First-principles data

## cadmium hafnate in No. 8, neutral missing O atom (site 3 of 6), 30 atoms per supercell
HSEsol results
computed gap between filled and empty levels: 1.829 eV

## CuPt-ordered InGaSb2 in R3m, (11-20) surface, 4.5 Å film
PBE+D4 results
ionization energy: 4.7 eV

## SnCSi10 in No. 21
LAK results
remark: doubtful: it includes the strain energy of another functional's geometry
energy of mixing from CSi5 and SnSi5 in the I-4m2 structure: -8.723 meV/atom

## Cd2TeSe in No. 160
PET-OMat-S (machine-learned potential) results
volume: 33 Å³/atom